| crystal | system | theory | remark | result |
|---|---|---|---|---|
| pristine TiN(100) | reaction Mo(CO)6 → Mo(CO)5* + CO* at a full inhibitor layer of acetic acid (bound by AcOH → C2H3O2* + ½ H2; 5.6 per nm²), 1.78 nm² cell, gas at 10 Pa | transition-state theory on r2SCAN+rVV10 | not checked against measurements; a by-product's leaving isn't counted; the product can fall back, so it assumes a further step that takes 1 s; with estimated vibrations | log10 of the net rate per site in s⁻¹ at 150 °C, ignoring competing reactions -27.1; log10 of the net rate per site in s⁻¹ at 250 °C, ignoring competing reactions -24.9; log10 of the net rate per site in s⁻¹ at 350 °C, ignoring competing reactions -23.4 |
| bare W(110) | reaction Mo(cht)(CO)3 → C10H7MoO3* + H* (by C-H scission; Mo(cht)(CO)3 = tricarbonyl(cycloheptatriene)molybdenum) at a full inhibitor layer of butylphosphonic acid (bound by BuPO3H2 → PC4H10O3* + ½ H2; 5.4 per nm²), 1.48 nm² cell, gas at 10 Pa | transition-state theory on rev-vdW-DF2//r2SCAN+rVV10 | not checked against measurements; a surface atom is drawn up, over an unknown barrier; from a constrained structure, not a true saddle; the final products' energy is unknown; the inhibitors move aside, over an unknown barrier; with estimated vibrations | log10 of the net rate per site in s⁻¹ at 150 °C, ignoring competing reactions -113.4; log10 of the net rate per site in s⁻¹ at 250 °C, ignoring competing reactions -92.6; log10 of the net rate per site in s⁻¹ at 350 °C, ignoring competing reactions -78.5 |
| clean (0001) surface of ruthenium | reaction [C9H15N2]* + HfCl4 → Cl* + [C9H15N2]HfCl3* at a full inhibitor layer of 1,3-diisopropylimidazol-2-ylidene (bound by IiPr → C9H15N2* + ½ H2; 1.9 per nm²), 1.57 nm² cell, gas at 10 Pa | transition-state theory on optB88-vdW//r2SCAN+rVV10 | not checked against measurements; with estimated vibrations | log10 of the net rate per site in s⁻¹ at 150 °C, ignoring competing reactions -21.1; log10 of the net rate per site in s⁻¹ at 250 °C, ignoring competing reactions -17.2; log10 of the net rate per site in s⁻¹ at 350 °C, ignoring competing reactions -15.0 |
| bare NiSi(010) slab cut from the Pnma cell with b as its shortest edge | reaction [C4H9S]* + Hf(NMe2)4 → NMe2* + [C4H9S]Hf(NMe2)3 (Hf(NMe2)4 = tetrakis(dimethylamido)hafnium) at a full inhibitor layer of butanethiol (bound by BuSH → C4H9S* + H*; 4.4 per nm²), less one molecule per cell,, 1.13 nm² cell, gas at 10 Pa | transition-state theory on r2SCAN+rVV10 | not checked against measurements; crowded by its periodic images; from a constrained structure, not a true saddle; other bonds change too; the reference layer relaxed to a lower form; the slab has a lower form; with estimated vibrations | log10 of the net rate per site in s⁻¹ at 150 °C, ignoring competing reactions -22.1; log10 of the net rate per site in s⁻¹ at 250 °C, ignoring competing reactions -19.2; log10 of the net rate per site in s⁻¹ at 350 °C, ignoring competing reactions -17.3 |
| amorphous HfO2 with 6.7 OH per nm² | reaction Hf(NMe2)4 → HfC8H24N4(H)* (in which the surface's O-H bond parts, with what it took from the surface in brackets; Hf(NMe2)4 = tetrakis(dimethylamido)hafnium) at a full inhibitor layer of butyl(dimethylamino)dimethylsilane (bound by SiMe2(nBu)(NMe2) + H* → SiC6H15* + C2H7N; 2.5 per nm²), 1.19 nm² cell, gas at 10 Pa | transition-state theory on ωB97M-V//r2SCAN+rVV10 | not checked against measurements; a product has no bond to the surface, and might desorb; one patch of a glass that a learned potential made; the product can fall back, so it assumes a further step that takes 1 s; with estimated vibrations | log10 of the net rate per site in s⁻¹ at 150 °C, ignoring competing reactions -20.7; log10 of the net rate per site in s⁻¹ at 250 °C, ignoring competing reactions -20.7; log10 of the net rate per site in s⁻¹ at 350 °C, ignoring competing reactions -20.8 |
| amorphous Si3N4 with surface densities of 4.3 NH2 and 4.3 NH per nm² | reaction [C4H10O3Si]H* + MoCl5 → [C4H10O3Si]MoCl4* + HCl at a full inhibitor layer of butyltrihydroxysilane (bound by Si(nBu)(OH)3 + NH2* → SiC4H11O3* + NH3; 3.4 per nm²), 1.16 nm² cell, gas at 10 Pa | transition-state theory on r2SCAN+rVV10 | not checked against measurements; from a constrained structure, not a true saddle; its edge-sharing tetrahedra may be unusually reactive; its electronic state is in doubt; one patch of a glass that a learned potential made; the slab has a lower form; with estimated vibrations | log10 of the net rate per site in s⁻¹ at 250 °C, ignoring competing reactions -4.8; log10 of the net rate per site in s⁻¹ at 400 °C, ignoring competing reactions -4.2; log10 of the net rate per site in s⁻¹ at 550 °C, ignoring competing reactions -3.8 |
| bare Cu(111) | reaction NiCp2 → C10H9Ni* + H* (by C-H scission; NiCp2 = bis(cyclopentadienyl)nickel) at a full inhibitor layer of aniline (bound by aniline → C6H6N* + ½ H2; 5.4 per nm²), less one molecule per cell,, 1.48 nm² cell, gas at 10 Pa | transition-state theory on r2SCAN+rVV10 | not checked against measurements; assumes that the H is carried off; with estimated vibrations | log10 of the net rate per site in s⁻¹ at 150 °C, ignoring competing reactions -26.9; log10 of the net rate per site in s⁻¹ at 250 °C, ignoring competing reactions -21.7; log10 of the net rate per site in s⁻¹ at 350 °C, ignoring competing reactions -18.1 |
| H-terminated Si0.5Ge0.5(100)-(2×1) (one H per dimer atom) | reaction GeCl4 → GeCl3* + Cl* (opening one of the surface's Si-Ge bonds), 1.22 nm² cell, gas at 10 Pa | transition-state theory on HSE06-D3(BJ)//r2SCAN+rVV10 | r2SCAN+rVV10 missed its lab check on sticking probabilities; a lower path may exist; an upper limit; one random arrangement of the alloy; other bonds change too; the product can fall back, so it assumes a further step that takes 1 s; the product may have a lower form; with estimated vibrations | log10 of the net rate per site in s⁻¹ at 150 °C, ignoring competing reactions -14.4; log10 of the net rate per site in s⁻¹ at 250 °C, ignoring competing reactions -14.0; log10 of the net rate per site in s⁻¹ at 350 °C, ignoring competing reactions -13.7; log10 of the net rate per site in s⁻¹ at 450 °C, ignoring competing reactions -13.6 |
| a-Al2O3 with a surface OH coverage of 7.2 per nm² | reaction O-H* + MoO2(acac)2 → O-MoO2(acac)* + Hacac (MoO2(acac)2 = bis(acetylacetonato)dioxomolybdenum) at a full inhibitor layer of acetic acid (bound by AcOH + OH* → C2H3O2* + H2O; 5.4 per nm²), less one molecule per cell,, 1.11 nm² cell, gas at 10 Pa | transition-state theory on ωB97M-V//r2SCAN+rVV10 | not checked against measurements; one patch of a glass that a learned potential made; the inhibitors move aside, over an unknown barrier; the reference layer relaxed to a lower form; the slab has a lower form; with estimated vibrations | log10 of the net rate per site in s⁻¹ at 150 °C, ignoring competing reactions -19.0; log10 of the net rate per site in s⁻¹ at 250 °C, ignoring competing reactions -15.8; log10 of the net rate per site in s⁻¹ at 350 °C, ignoring competing reactions -14.0 |
| clean (111) surface of platinum | reaction [C5H4N]* + Ru(tmm)(CO)3 → [C5H4N]Ru(tmm)(CO)2* + CO (Ru(tmm)(CO)3 = tricarbonyl(trimethylenemethane)ruthenium) at a full inhibitor layer of pyridine (bound by pyridine → C5H4N* + ½ H2; 4.2 per nm²), 1.67 nm² cell, gas at 10 Pa | transition-state theory on r2SCAN+rVV10 | not checked against measurements; a structure isn't fully relaxed; from a constrained structure, not a true saddle; other bonds change too; the final products' energy is unknown; the top may be a constrained point on the way into the layer; with estimated vibrations | log10 of the net rate per site in s⁻¹ at 150 °C, ignoring competing reactions -28.7; log10 of the net rate per site in s⁻¹ at 250 °C, ignoring competing reactions -23.6; log10 of the net rate per site in s⁻¹ at 350 °C, ignoring competing reactions -20.1 |
| amorphous SiO2 with 4.1 OH per nm² | reaction O-H* + TiI4 → O-TiI3* + HI at a full inhibitor layer of (dimethylamino)trimethylsilane (bound by SiMe3(NMe2) + H* → SiC3H9* + C2H7N; 2.8 per nm²), less one molecule per cell,, 1.45 nm² cell, gas at 10 Pa | transition-state theory on HSE06-D3(BJ)//r2SCAN+rVV10 | not checked against measurements; one patch of a glass that a learned potential made; the slab has a lower form; with estimated vibrations | log10 of the net rate per site in s⁻¹ at 250 °C, ignoring competing reactions -1.0; log10 of the net rate per site in s⁻¹ at 400 °C, ignoring competing reactions -1.0; log10 of the net rate per site in s⁻¹ at 550 °C, ignoring competing reactions -0.9 |
| amorphous WO3 with 4.1 OH per nm² (a model of tungsten's native oxide), carrying the product of O-H* + RuCp2 → O-Ru(C5H5)* + CpH | reaction Ru(C5H5)* + H2 → RuH(C5H5)* + H* (with that H on an atom that held the fragment), 1.46 nm² cell, gas at 10 Pa | transition-state theory on r2SCAN+rVV10 | not checked against measurements; one patch of a glass that a learned potential made; the path was followed in a higher electronic state; the precursor's own reaction is doubtful; the product can fall back, so it assumes a further step that takes 1 s | log10 of the net rate per site in s⁻¹ at 150 °C, ignoring competing reactions -21.9; log10 of the net rate per site in s⁻¹ at 250 °C, ignoring competing reactions -19.7; log10 of the net rate per site in s⁻¹ at 350 °C, ignoring competing reactions -18.2; log10 of the net rate per site in s⁻¹ at 450 °C, ignoring competing reactions -17.2 |
| OH-terminated disordered RuO2 layer on Ru(0001) at 3.8 OH/nm², modelling native ruthenium oxide | reaction O-H* + hexyne → O-(hexyne·H)* (hexyne = 3-hexyne), 1.57 nm² cell, gas at 10 Pa | transition-state theory on optB88-vdW//r2SCAN+rVV10 | r2SCAN+rVV10 missed its lab check on sticking probabilities; a structure isn't fully relaxed; its electronic state is in doubt; one patch of a glass that a learned potential made; other bonds change too; the path was followed in a higher electronic state; the product can fall back, so it assumes a further step that takes 1 s; with estimated vibrations | log10 of the net rate per site in s⁻¹ at 150 °C, ignoring competing reactions -5.6; log10 of the net rate per site in s⁻¹ at 250 °C, ignoring competing reactions -4.7; log10 of the net rate per site in s⁻¹ at 350 °C, ignoring competing reactions -4.1; log10 of the net rate per site in s⁻¹ at 450 °C, ignoring competing reactions -5.0 |
| hydroxylated ZrO2(-111) in the monoclinic phase, with 4.5 bridging OH/nm² | reaction MoO2(acac)2 → MoO2(acac)* + acac* (MoO2(acac)2 = bis(acetylacetonato)dioxomolybdenum), 1.33 nm² cell, gas at 10 Pa | transition-state theory on r2SCAN+rVV10 | this method missed its lab check on sticking probabilities; a lower path may exist; includes a rearrangement of the surface; other bonds change too; the saddle may be that of another motion; with estimated vibrations | log10 of the net rate per site in s⁻¹ at 150 °C, ignoring competing reactions 2.2; log10 of the net rate per site in s⁻¹ at 250 °C, ignoring competing reactions 4.0; log10 of the net rate per site in s⁻¹ at 350 °C, ignoring competing reactions 4.1; log10 of the net rate per site in s⁻¹ at 450 °C, ignoring competing reactions 3.5 |
| bare Co(0001) | reaction [C4H10O3P]* + HfCl4 → Cl* + [C4H10O3P]HfCl3* at a full inhibitor layer of butylphosphonic acid (bound by BuPO3H2 → PC4H10O3* + ½ H2; 5.4 per nm²), less one molecule per cell,, 1.47 nm² cell, gas at 10 Pa | transition-state theory on r2SCAN+rVV10 | not checked against measurements; from a constrained structure, not a true saddle; the product can fall back, so it assumes a further step that takes 1 s; the top may be a constrained point on the way into the layer; with estimated vibrations | log10 of the net rate per site in s⁻¹ at 150 °C, ignoring competing reactions -2.6; log10 of the net rate per site in s⁻¹ at 250 °C, ignoring competing reactions -2.2; log10 of the net rate per site in s⁻¹ at 350 °C, ignoring competing reactions -2.5 |
| a-TiO2 with a surface OH coverage of 4.1 per nm² | reaction Ru(acac)2(CO)2 → Ru(acac)2(CO)* + CO (Ru(acac)2(CO)2 = bis(acetylacetonato)dicarbonylruthenium), 1.46 nm² cell, gas at 10 Pa | transition-state theory on optB88-vdW//r2SCAN+rVV10 | r2SCAN+rVV10 missed its lab check on sticking probabilities; a lower, reacted state exists; one patch of a glass that a learned potential made; with estimated vibrations | log10 of the net rate per site in s⁻¹ at 150 °C, ignoring competing reactions -5.3; log10 of the net rate per site in s⁻¹ at 250 °C, ignoring competing reactions -4.8; log10 of the net rate per site in s⁻¹ at 350 °C, ignoring competing reactions -4.5; log10 of the net rate per site in s⁻¹ at 450 °C, ignoring competing reactions -4.3 |